Computed values

Crystal	Space group	Theory	Formation energy [eV per atom]
monoclinic K2 Pb2 S3	C2/m	GGA-PBEsol	-0.8